Calculated properties

CdCo3O4 [Pm-3m, #221] by PET-OMat-S (machine-learned potential) (remark: not the ground state; without LO-TO splitting) -> top zone-centre optical mode 526 cm-1
HgPb2Sn [Cm, #8], pressurized to 6 GPa by PBEsol -> longest Pb–neighbour distance in the first coordination sphere 3.427 Å, relative volume variation -9.136 %